With PBEsol, we obtain for MoMnBa$_{2}$O$_{6}$ (Fm-3m, cubic) ((001) biaxial strain, ε = +3%) a net magnetization of 0.40 Bohr magnetons per atom.
Calculations on manganese disulfide (MnS$_{2}$) (R-3m, rhombohedral) with LDA yield a net magnetization of 0.90 Bohr magnetons per atom.
Calculations on Na14Co2O9 (P-3) with PBE+U yield a net magnetization of 0.24 Bohr magnetons per atom.
With PBEsol, we obtain for a 2D form of Mn$_{2}$SbPSe$_{6}$ (remark: not the ground state) a net magnetization of 0.80 Bohr magnetons per atom.
Calculations on rock-salt gadolinium nitride with PBE+U yield a net magnetization of 3.50 Bohr magnetons per atom. Experiment gives GdN (Fm-3m) a saturation moment per atom of 3.3 μB (0 K).
Calculations on FeAgK$_{2}$H$_{6}$ (P4/mmm, tetragonal) with AM05 yield a net magnetization of 0.18 Bohr magnetons per atom.
With PBE, we obtain for half-Heusler NiTiSi (same cell size and shape as VNiSi) a net magnetization of 0.00 Bohr magnetons per atom.
Calculations on CsCuCrF6 (C2/c) with PBE+U yield a net magnetization of 0.00 Bohr magnetons per atom.